* pristine aluminum (111) substrate, F atom (bonded to Al of the surface; one of 3 alike) of reacted SF6 (split into F3S (with no bond to the surface) and 3 × F (on Al)), areal coverage of 0.91 per square nanometer: r2SCAN ΔSCF on r2SCAN+rVV10 geometries (remark: its lab check passed, but had no case like this; other products may be lower) core-level F 1s binding energy (from the Fermi level, calibrated to one measured line) 683.87 eV
* bare (0001) surface of α-Al₂O₃, F atom (bonded to Al of the surface) of reacted SF4 (split into F3S (on O) and F (on Al)), areal coverage of 0.73 per square nanometer: r2SCAN ΔSCF on r2SCAN+rVV10 geometries (remark: its lab check passed, but had no case like this; other products may be lower) core-level F 1s binding energy (from the vacuum level of the adsorbate-free surface, calibrated to one measured line) 689.49 eV
* F-terminated Si(100)-(2×1) (one F per dimer atom), F atom (in F4S, which has no bond to the surface; bonded to S; F-S 1.55 Å; one of 2 alike) of reacted SF6 (split into F4S (with no bond to the surface) and 2 × F (on Si)), areal coverage of 0.85 per square nanometer: PBEsol ΔSCF on r2SCAN+rVV10 geometries (remark: its lab check passed, but had no case like this; other products may be lower; less sure, as electrons probably drifted into a level that the hole pulls down) core-level F 1s binding energy (from the vacuum level of the adsorbate-free surface, calibrated to one measured line) 694.11 eV
* bare (0001) face of beta-Si₃N₄, F atom (bonded to Si of the surface; F-surface Si 1.57 Å) of reacted MoF6 (split into F3Mo (on N) and 3 × F (on Si)), areal coverage of 0.67 per square nanometer: r2SCAN ΔSCF on r2SCAN+rVV10 geometries (remark: its lab check passed, but had no case like this; the surface is metastable, as it has a lower form; other products may be lower) core-level F 1s binding energy (from the vacuum level of the adsorbate-free surface, calibrated to one measured line) 691.65 eV
* fluorinated m-HfO₂(001) with 7.6 bridging F/nm², F atom (bonded to Si, and to Hf of the surface; one of 2 alike) of intact adsorbed SiF4, areal coverage of 0.95 per square nanometer: PBEsol ΔSCF on r2SCAN+rVV10 geometries (remark: its lab check passed, but had no case like this; one of several forms of this termination; the surface is metastable, as it has a lower form; at best metastable, as a reacted form is lower) core-level F 1s binding energy (from the vacuum level of the adsorbate-free surface, calibrated to one measured line) 691.39 eV
* pristine palladium (111) substrate, F atom (bonded to 3 Pd of the surface) of the adsorbed product of the step WF6 → WF5* + F*, areal coverage of 0.95 per square nanometer: RPBE ΔSCF on r2SCAN+rVV10 geometries (remark: its lab check passed, but had no case like this; the product may have lower forms) core-level F 1s binding energy (from the Fermi level, calibrated to one measured line) 682.00 eV
* bare anatase TiO2(101), F atom (bonded to Xe, and to Ti of the surface) of intact adsorbed XeF2, coverage 0.86 per nm²: HSE06 ΔSCF on r2SCAN+rVV10 geometries (remark: its lab check passed, but had no case like this; at best metastable, as a reacted form is lower; less sure, as electrons probably drifted into a level that the hole pulls down) core-level F 1s binding energy (from the vacuum level of the adsorbate-free surface, calibrated to one measured line) 691.03 eV
* hydroxylated bixbyite In2O3(111), with 3.4 bridging OH per nm², F atom (in C2F3O2; bonded to C; one of 3 alike) of the adsorbed product of the step OH* + CF3COOH → O2CCF3* + H2O, coverage 0.56 per nm²: r2SCAN ΔSCF on r2SCAN+rVV10 geometries (remark: its lab check passed, but had no case like this; the product may have lower forms) core-level F 1s binding energy (from the vacuum level of the adsorbate-free surface, calibrated to one measured line) 692.94 eV